DFT results

1. cubic IrTi3(1 1 0) (space group No. 225), 8.8 Å thick: r2SCAN+SOC density of states within about 0.2 eV of the Fermi level 1.477 states/eV per atom
2. hexagonal NiZn3Zr2(10-10) (space group No. 194), 13.2 Å thick: r²SCAN density of states within about 0.2 eV of the Fermi level 0.906 states/eV per atom
3. monoclinic Au2Ca5(0 0 1) (space group No. 15), 11.4 Å thick: TASK density of states within about 0.2 eV of the Fermi level 0.685 states/eV per atom
4. orthorhombic GaIr2Ni5(1 1 0) (space group No. 69), 4.2 Å thick: PBEsol density of states within about 0.2 eV of the Fermi level 1.584 states/eV per atom, spin polarisation near the Fermi level -17.28 %, largest spin moment on one atom 0.479 μB
5. tetragonal Al2GaV5(1 0 0) (space group No. 139), 3.7 Å thick: HSE06 density of states within about 0.2 eV of the Fermi level 0.875 states/eV per atom
6. CaAg3In (space group I4mm), (100) surface, 4.1 Å film: r2SCAN+SOC (remark: doubtful) density of states within about 0.2 eV of the Fermi level 0.426 states/eV per atom
7. SrMgPd4Sn2 (space group R-3m), (11-20) surface, 11.3 Å film: HSE06 (remark: doubtful) density of states within about 0.2 eV of the Fermi level 0.365 states/eV per atom
8. orthorhombic NbO4V(1 0 0) (space group No. 35), 13.1 Å thick: r²SCAN density of states within about 0.2 eV of the Fermi level 0.335 states/eV per atom, spin polarisation near the Fermi level 77.42 %, largest spin moment on one atom 1.754 μB